When the reaction [C6H14Si]H* + RuO4 → [C6H14Si]ORuO2(OH)* at a full inhibitor layer of butyl(dimethylamino)dimethylsilane (bound by SiMe2(nBu)(NMe2) + H* → SiC6H15* + C2H7N; 0.7 per nm²) on methylated amorphous SiO2 with 2.8 Si-CH3/nm² and 1.4 OH/nm² (model of SiOCH) (slab cell with a surface area of 1.45 nm²) is calculated with r²SCAN+rVV10 (remark: not checked against measurements; one patch of a glass that a learned potential made; the slab may have a lower form), the saddle-point energy relative to the isolated reactants is 0.60 eV, the E_a from the adsorbed state is 1.12 eV and the ΔE_rxn (separated reactants → adsorbed products) is -1.30 eV.